formula  symmetry  system  functional  remark  result
silanol-terminated SiO2 (α-cristobalite, (101) face) with 4.9 single ≡Si–OH sites per nm²  -  O atom (bonded to C and Ta; one of 5 alike) of intact adsorbed Ta(OEt)5, surface coverage 0.61 nm⁻²  HSE06 ΔSCF on r2SCAN+rVV10 geometries  not checked against measurements  core-level O 1s binding-energy shift (relative to O bonded to C and Ta in gaseous Ta(OEt)5) -0.20 eV
amorphous In-Zn oxide (In:Zn = 5:1)  -  O atom (neighbours In at 2.06 Å (which has 4 O), In at 2.13 Å (6 O), In at 2.13 Å (6 O), In at 2.46 Å (6 O)), defect-free, quenched sample 5  LAK ΔSCF on r2SCAN geometries  not checked against measurements; a learned potential made the glass  ΔBE(O 1s) relative to the O mean in the defect-free film 0.05 eV
amorphous In-Ga-Zn-O (In:Ga:Zn = 1:1:2)  -  O atom (neighbours Ga at 1.86 Å (which has 4 O), Zn at 2.07 Å (4 O), Zn at 2.19 Å (4 O), In at 2.20 Å (5 O); 2.89 Å from the defect) at an O vacancy (charge 0; the missing O was bonded to 1 In, 1 Ga and 2 Zn; nearest metals Zn at 1.8 Å, In at 1.9 Å, Zn at 1.9 Å, Ga at 2.5 Å and Zn at 3.4 Å)  LAK ΔSCF on r2SCAN geometries  not checked against measurements; a learned potential made the glass  ΔBE(O 1s) relative to the O mean in the defect-free film 0.81 eV
amorphous In-Zn-O with In:Zn = 2:1  -  O atom (neighbours Zn at 1.93 Å (which has 4 O), Zn at 2.02 Å (4 O), Zn at 2.06 Å (4 O), In at 2.14 Å (5 O)), defect-free, melt-quenched sample 8  HSE06 ΔSCF on r2SCAN geometries  not checked against measurements; a learned potential made the glass  ΔBE(O 1s) relative to the O mean in the defect-free film 0.45 eV
monoclinic HfO2(010) sandwiched between Mo(110) electrodes with 5.6 additional O atoms/nm²  -  O atom (bonded to 3 Hf at 2.04 to 2.13 Å; 2.6 Å from the defect's centre; 3.8 Å into the monoclinic HfO2(010) from the electrode's outer plane) at interstitial H (1.6 Å into the monoclinic HfO2(010) from the electrode's outer plane) in a stack  PBEsol ΔSCF on r2SCAN geometries  atoms' shifts narrowly missed their lab check; one small model of the interface  E_B(O 1s, with defect) − E_B(O 1s, same atom without defect) -0.11 eV; initial-state component of the O 1s CLS vs. the same atom in the defect-free cell -0.16 eV; final-state (screening) contribution to the O 1s binding energy shift relative to the same atom in the defect-free structure 0.05 eV
amorphous In-Zn-O with In:Zn = 1:3  -  O atom (neighbours Zn at 1.92 Å (which has 4 O), Zn at 1.93 Å (4 O), In at 2.06 Å (5 O), Zn at 2.32 Å (4 O); 3.52 Å from the defect) at an O vacancy (charge +2; the missing O was bonded to 2 In and 1 Zn; nearest metals In at 2.4 Å, In at 2.4 Å, Zn at 2.7 Å, Zn at 3.0 Å and Zn at 3.4 Å)  LAK ΔSCF on r2SCAN geometries  not checked against measurements; a learned potential made the glass; without the cell's charged background, about 0.2 eV higher per unit of positive charge  ΔBE(O 1s) relative to the O mean in the defect-free film 0.00 eV
amorphous In-Ga oxide (In:Ga = 1:1)  -  O atom (of a hydroxyl; neighbours Ga at 1.87 Å (which has 4 O), Ga at 1.88 Å (4 O); H at 1.014 Å; 1.01 Å from the defect) at interstitial H (charge +1; as a hydroxyl; nearest metals Ga at 2.3 Å, Ga at 2.4 Å, Ga at 2.7 Å, Ga at 2.8 Å and In at 2.9 Å)  LAK ΔSCF on r2SCAN geometries  a learned potential made the glass; without the cell's charged background, about 0.2 eV higher per unit of positive charge  ΔBE(O 1s) relative to the O mean in the defect-free film 2.18 eV
a-HfO2 on a-InGaZnO4  -  O atom (bonded to 2 Ga at 1.86 to 1.91 Å, 1 Zn at 1.93 Å and 1 In at 2.27 Å; 4.5 Å from the defect's centre; 4.8 Å into the amorphous InGaZnO4 from the interface) at an O vacancy with added 2 H (charge +2; 5.1 Å into the amorphous InGaZnO4 from the interface) in a stack  PBEsol ΔSCF on HSE06 geometries  atoms' shifts narrowly missed their lab check; one small model of the interface; includes a wider rearrangement of the stack; the passivant doesn't stay bonded at the defect  E_B − ⟨E_B⟩ for O 1s (average taken inside the amorphous InGaZnO4 without the defect) 0.46 eV; initial-state part of ΔE_B(O 1s) w.r.t. the mean E_B of interior sites in amorphous InGaZnO4 with the defect absent 0.21 eV; core-hole relaxation contribution to the O 1s chemical shift vs. the defect-free a-InGaZnO4 interior average 0.25 eV
am-InGaZnO4  -  O atom (of those within 4 Å) whose 1s level changes most at an O vacancy holding one H (charge -1; with two electrons trapped on metals)  LAK ΔSCF on r2SCAN geometries  not checked against measurements; a learned potential made the glass; without the cell's charged background, about 0.2 eV higher per unit of positive charge; most sites may ionize in a larger cell; some sites aren't minima in HSE06; some sites include a lasting rearrangement of the glass; most sites are probably less stable than at charge +1  mean O 1s core-level binding-energy shift over the 7 sites bonded to 2 In, 1 Ga and 1 Zn (relative to the O mean in the defect-free film) 0.15 eV; chemical shift of the O 1s binding energy with respect to its average in the defect-free film, averaged over the 4 O atoms bound to 2 In and 2 Zn -0.51 eV; mean O 1s core-level binding-energy shift over the 7 sites bonded to 1 In, 1 Ga and 1 Zn (relative to the O mean in the defect-free film) -0.37 eV; mean O 1s core-level binding-energy shift over the 5 sites bonded to 1 In, 1 Ga and 2 Zn (relative to the O mean in the defect-free film) 0.04 eV; chemical shift of the O 1s binding energy with respect to its average in the defect-free film, averaged over the 6 O atoms bound to 1 In and 3 Zn -0.87 eV
amorphous Ga-Zn-O with Ga:Zn = 1:2  -  O atom (neighbours Zn at 1.82 Å (which has 3 O), Ga at 1.87 Å (4 O), Zn at 1.97 Å (4 O); 3.85 Å from the defect) at an O vacancy with one H 2.1 Å away (charge +1; as H on metal; the missing O was bonded to 3 Ga; the metals nearest to the vacant site are Ga at 1.9 Å, Ga at 2.2 Å, Ga at 2.4 Å, Zn at 2.6 Å and Zn at 2.7 Å)  HSE06 ΔSCF on r2SCAN geometries  not checked against measurements; a learned potential made the glass; without the cell's charged background, about 0.2 eV higher per unit of positive charge  ΔBE(O 1s) relative to the O mean in the defect-free film 0.39 eV
amorphous In-Ga-Zn-O (In:Ga:Zn = 2:3:1)  -  O atom (neighbours Ga at 1.84 Å (which has 4 O), Zn at 1.90 Å (4 O), In at 2.05 Å (3 O); 2.58 Å from the defect) at an O vacancy holding one H (charge -1; as H on metal; the missing O was bonded to 3 In; nearest metals In at 1.8 Å, In at 2.3 Å, In at 2.5 Å, Zn at 2.9 Å and Ga at 3.0 Å)  LAK ΔSCF on r2SCAN geometries  not checked against measurements; a learned potential made the glass; metals trap two of the electrons, and in HSE06 such forms are almost never as stable as charge +1; without the cell's charged background, about 0.2 eV higher per unit of positive charge  ΔBE(O 1s) relative to the O mean in the defect-free film -0.23 eV
SiO2 on 4H-SiC(11-20)  -  O atom (bonded to 1 H at 1.00 Å, 1 C at 1.49 Å and 1 Si at 1.90 Å; bonded to the added H; 0.6 Å into the amorphous SiO2 from the interface) at an O vacancy with added H (charge +1; 0.7 Å into the amorphous SiO2 from the interface) in a stack  HSE06 ΔSCF  atoms' shifts narrowly missed their lab check; one small model of the interface; the passivant doesn't stay bonded at the defect  E_B(O 1s, with defect) − E_B(O 1s, same atom without defect) 3.03 eV
Si(001)–HfO2 interface  -  O atom (bonded to 1 Si at 1.64 Å and 1 Hf at 2.07 Å with an angle of 136°; 4.1 Å from the defect's centre; 0.9 Å into the amorphous HfO2 from the interface) at a Si dangling bond (backed by two Si and one O) with added OH (charge 0; 0.4 Å into the amorphous HfO2 from the interface) in a stack  PBEsol ΔSCF on HSE06 geometries  atoms' shifts narrowly missed their lab check; one small model of the interface  E_B − ⟨E_B⟩ for O 1s (average taken inside the amorphous HfO2 without the defect) 0.31 eV; initial-state part of ΔE_B(O 1s) w.r.t. the mean E_B of interior sites in amorphous HfO2 with the defect absent 0.41 eV; core-hole relaxation contribution to the O 1s chemical shift vs. the defect-free a-HfO2 interior average -0.10 eV
amorphous In-Ga-O with In:Ga = 2:1  -  O atom (neighbours In at 2.11 Å (which has 6 O), In at 2.13 Å (5 O), In at 2.23 Å (5 O), In at 2.25 Å (6 O)), defect-free, melt-quenched sample 5  HSE06 ΔSCF on r2SCAN geometries  not checked against measurements; a learned potential made the glass  ΔBE(O 1s) relative to the O mean in the defect-free film 0.02 eV
magnesium oxide (MgO)  -  Hg(Mg), charge 0, atom: O with 5 Mg at 1.98 to 2.13 Å and 1 Hg at 2.28 Å, 2.3 Å from the defect  PBEsol ΔSCF on r2SCAN geometries  such values missed their lab check  ΔBE(O 1s) vs. defect-free bulk -0.26 eV
amorphous In-Ga oxide (In:Ga = 1:5)  -  O atom (neighbours Ga at 1.86 Å (which has 5 O), Ga at 1.89 Å (5 O), In at 2.11 Å (6 O)), defect-free, quenched sample 4  LAK ΔSCF on r2SCAN geometries  not checked against measurements; a learned potential made the glass  ΔBE(O 1s) relative to the O mean in the defect-free film -0.58 eV
β-Ga2O3(-201) capped with amorphous Al2O3  -  O atom (bonded to 3 Al at 1.76 to 1.84 Å; 2.4 Å from the defect's centre; 1.0 Å into the amorphous Al2O3 from the interface) at an O vacancy (charge 0; 1.9 Å into the amorphous Al2O3 from the interface) in a stack  r2SCAN ΔSCF on HSE06 geometries  atoms' shifts narrowly missed their lab check; one small model of the interface; the glass has partly ordered; includes this model's interface dipole  O 1s core-level shift (CLS) relative to the mean line inside the defect-free β-Ga2O3 -0.41 eV
monoclinic hafnium oxide  P2_1/c, no. 14  Ta(Hf)-Lu(Hf) pair, charge 0, atom: O with 1 Ta at 1.91 Å, 1 Hf at 2.17 Å and 1 Lu at 2.20 Å, 1.9 Å from the defect  r2SCAN ΔSCF  such values missed their lab check  O 1s binding energy shift with respect to the corresponding site in the pristine bulk 0.14 eV; O 1s BE shift referenced to the mean over O sites in the pristine host -0.11 eV; O 1s initial-state CLS vs. the equivalent site in defect-free bulk 0.26 eV; core-hole screening component of the oxygen 1s XPS chemical shift vs. the same crystallographic site in the defect-free crystal -0.12 eV
am-Ga2O3  -  O atom (neighbours Ga at 1.86 Å (which has 4 O), Ga at 1.87 Å (4 O), Ga at 1.90 Å (4 O)), defect-free, melt-quenched sample 7  HSE06 ΔSCF on r2SCAN geometries  not checked against measurements; a learned potential made the glass  ΔBE(O 1s) relative to the O mean in the defect-free film 0.96 eV
bare hexagonal La2O3(0001)  -  surface O atom (bonded to 3 La, and to Hf of the adsorbate; 0.5 Å above the adsorbate-free surface's top heavy atom) beside intact adsorbed HfCp(NMe2)3, coverage 0.83 per nm²  HSE06 ΔSCF on r2SCAN+rVV10 geometries  its lab check passed, but had no case like this; the substrate's O line converged slowly; a little less sure, as it converged slowly  XPS chemical shift of O 1s from the substrate component 0.77 eV
amorphous In-Ga-Zn-O (In:Ga:Zn = 2:1:2)  -  O atom (neighbours Zn at 1.89 Å (which has 3 O), In at 2.05 Å (5 O), In at 2.13 Å (5 O); H at 2.23 Å; 1.83 Å from the defect) at an O vacancy with one H 3.5 Å away (charge -1; as H on metal; the missing O was bonded to 1 In, 1 Ga and 1 Zn; the metals nearest to the vacant site are Zn at 1.7 Å, In at 1.9 Å, In at 2.4 Å, Zn at 3.3 Å and In at 3.4 Å)  r2SCAN ΔSCF  not checked against measurements; a learned potential made the glass; it may ionize in a larger cell; metals trap two of the electrons, and in HSE06 such forms are almost never as stable as charge +1; without the cell's charged background, about 0.2 eV higher per unit of positive charge  ΔBE(O 1s) relative to the O mean in the defect-free film -0.66 eV
Ge(001)–HfO2 interface  -  O atom (bonded to 2 Hf at 1.95 to 2.01 Å with an angle of 166°; 3.6 Å from the defect's centre; 2.5 Å into the amorphous HfO2 from the interface) at a Ge dangling bond (backed by two Ge and one O) with added Cl (charge 0; 0.1 Å into the amorphous HfO2 from the interface) in a stack  HSE06 ΔSCF  atoms' shifts narrowly missed their lab check; one small model of the interface  E_B(O 1s, with defect) − E_B(O 1s, same atom without defect) -0.42 eV
amorphous In-Ga-O with In:Ga = 3:1  -  hydroxyl's O at interstitial H (charge -1; with two electrons trapped on metals)  HSE06 ΔSCF on r2SCAN geometries  a learned potential made the glass; without the cell's charged background, about 0.2 eV higher per unit of positive charge; most sites may ionize in a larger cell; some sites aren't minima in HSE06; some sites include a lasting rearrangement of the glass; most sites are probably less stable than at charge +1  mean O 1s core-level binding-energy shift over 32 sites (relative to the O mean in the defect-free film) 0.97 eV; O 1s BE shift vs. the defect-free film's O mean (lowest of 32 sites) 0.27 eV; ΔBE(O 1s) relative to the O mean in the defect-free film (max of 32 sites) 1.98 eV; mean O 1s core-level binding-energy shift over the 13 sites bonded to 2 In (relative to the O mean in the defect-free film) 0.88 eV; chemical shift of the O 1s binding energy with respect to its average in the defect-free film, averaged over the 5 O atoms bound to 2 In and 1 Ga 1.25 eV; mean O 1s core-level binding-energy shift over the 9 sites bonded to 3 In (relative to the O mean in the defect-free film) 0.96 eV
HfO2/SiO2 on Si0.5Ge0.5(001) pseudomorphically strained to Si  -  O atom (bonded to 3 Hf at 2.00 to 2.22 Å; 4.5 Å into the amorphous HfO2 from the SiO2/HfO2 interface nearest the channel's upper face) in a stack  r2SCAN ΔSCF on HSE06 geometries  atoms' shifts narrowly missed their lab check; one small model of the interface; the alloy is an ordered stand-in; a final state kept from drawing electrons into an empty level; includes this model's interface dipole  ΔE_B(O 1s) relative to the average inside the amorphous SiO2 on the upper channel face -1.09 eV